First-principles data

* two-layer SnSSe-on-GaSe stack in AbbA CbA order, S-Sn-Se from the bottom within SnSSe, stacking order: bottom → top, anions: uppercase, in-plane lattices: strained to match: r2SCAN+rVV10 (remark: not checked against measurements) E − E(AbbA BaC) -2.07 meV per unit cell, van der Waals gap (distance between facing atomic planes) 3.117 angstrom, electrostatic potential step Δφ across the slab (vacuum above minus below) 213.7 mV, rigid-layer shear mode frequency 16.0 1/cm, rigid-layer breathing mode frequency 26.1 1/cm, electron transfer from the bottom layer to the top layer 2.89 ×10¹² cm⁻²